| Formula | Case | Functional | Remark | Result |
|---|---|---|---|---|
| polar orthorhombic (Pca21) ZrO2 with Er on 6.25% of the cation sites and compensating vacancies on 1.56% of the O sites | (111) film at +2% biaxial strain, one quasi-random Zr30Er2O63 cell | HSE06 on r2SCAN+rVV10 geometries | not checked against measurements; 4f levels left out | computed energy gap (counting any defect levels) 4.9 eV |
| polar Pca2₁ HfO2 with cation-site fractions of 12.5% Y and 6.25% Mo | fully relaxed, single Hf26Y4Mo2O64 SQS | hybrid DFT (HSE06) | not checked against measurements | computed energy gap (counting any defect levels) 3.3 eV |
| polar orthorhombic (Pca21) HfO2 with Ti on 12.5% of the cation sites | (001) film at 0% biaxial strain, one quasi-random Hf28Ti4O64 cell, uniform polarization reversal through the tetragonal structure | HSE06 on r2SCAN+rVV10 geometries | - | computed energy gap (at the transition state) 4.8 eV |
| Be-Hf co-doped wurtzite AlN with 12.5% Be and 12.5% Hf on the cation sites | zero external stress, single Al36Be6Hf6N48 SQS cell, lowest-lying free (unconstrained) switching path found, 48-f.u. cell | HSE06 on r2SCAN+rVV10 geometries | - | computed energy gap (at the transition state) 3.5 eV |
| polar orthorhombic (Pca21) HfO2 with Gd on 12.5% of the cation sites and compensating vacancies on 3.12% of the O sites | ε = +2% (biaxial), (111) film, Hf28Gd4O62 SQS supercell, uniform P reversal, oxygen moving across the cation planes via a Pbcm structure | HSE06 on r2SCAN+rVV10 geometries | 4f levels left out | computed energy gap (at the transition state) 5.0 eV |
| antipolar orthorhombic (Pbca) ZrO2 with Ga on 6.25% of the cation sites and compensating vacancies on 1.56% of the O sites | clamped to the polar phase's (001) plane at +2% biaxial strain, in its own lowest orientation, one quasi-random Zr30Ga2O63 cell | DFT (LDA) | not checked against measurements | computed energy gap (counting any defect levels) 3.5 eV |
| SWSe/SeWS bilayer of Janus WSSe in the AbA BcB configuration | 1 GPa pressure applied perpendicular to the layers, first letter is the lowest site, anion sites in capitals | HSE06 on r2SCAN+rVV10 geometries | not checked against measurements | computed energy gap 2.0 eV |
| sphalerite-type AlN with Sr and Ti occupying 8.33% and 8.33% of the cation sublattice, respectively | fully relaxed, single Al40Sr4Ti4N48 SQS | HSE06 on r2SCAN+rVV10 geometries | this method missed its lab check | computed energy gap (counting any defect levels) 2.8 eV |
| polar orthorhombic (Pca21) ZrO2 with Ga on 12.5% of the cation sites and compensating vacancies on 3.12% of the O sites | in-plane lattice fixed to the polar phase's (111) plane at +2% biaxial strain, most stable orientation of this phase, one Zr28Ga4O62 special quasirandom structure | DFT (r2SCAN) | not checked against measurements; the best-oriented polar phase is strongly distorted | computed energy gap (counting any defect levels) 4.1 eV |
| zinc blende AlN with Sr on 16.7% of the cation sites and Hf on 16.7% of the cation sites | stress-free, one quasi-random Al32Sr8Hf8N48 cell | DFT (r2SCAN) | the same calculation in HSE06 missed its lab check | computed energy gap (counting any defect levels) 2.2 eV |
| Ca-Ge co-doped wurtzite AlN with 16.7% Ca and 16.7% Ge on the cation sites | zero external stress, single Al32Ca8Ge8N48 SQS cell, lowest-lying free (unconstrained) switching path found, 48-f.u. cell | HSE06 on r2SCAN+rVV10 geometries | - | computed energy gap (at the transition state) 2.9 eV |
| polar Pca2₁ ZrO2 with cation-site fractions of 6.25% Ca and 6.25% W | stress-free, one Zr28Ca2W2O64 SQS, homogeneous ferroelectric reversal along the tetragonal-mediated path | HSE06 on r2SCAN+rVV10 geometries | - | computed energy gap (at the transition state) 4.2 eV |
| antipolar Pbca phase of HfO2 with Ca and Ta substituted on 6.25% and 12.5% of the cation sites, respectively | fully relaxed, single Hf26Ta4Ca2O64 SQS | DFT (PBEsol) | not checked against measurements | computed energy gap (counting any defect levels) 3.2 eV |
| polar orthorhombic (Pca21) Hf0.5Zr0.5O2 with Ga on 12.5% of the cation sites and compensating vacancies on 3.12% of the O sites | in-plane lattice fixed to the polar phase's (001) plane at -2% biaxial strain, most stable orientation of this phase, one Hf14Zr14Ga4O62 special quasirandom structure | HSE06 on r2SCAN+rVV10 geometries | not checked against measurements | computed energy gap (counting any defect levels) 5.4 eV |
| polar orthorhombic (Pca21) Hf0.5Zr0.5O2 with Lu on 6.25% of the cation sites and compensating vacancies on 1.56% of the O sites | ε = 0% (biaxial), (111) film, Hf15Zr15Lu2O63 SQS supercell, uniform P reversal, oxygen moving across the cation planes via a Pbcm structure | HSE06 on r2SCAN+rVV10 geometries | - | computed energy gap (at the transition state) 4.8 eV |
| sphalerite-type AlN with Be and Sn occupying 12.5% and 12.5% of the cation sublattice, respectively | fully relaxed, single Al36Be6Sn6N48 SQS | r2SCAN+rVV10 | the same calculation in HSE06 missed its lab check | computed energy gap (counting any defect levels) 3.0 eV |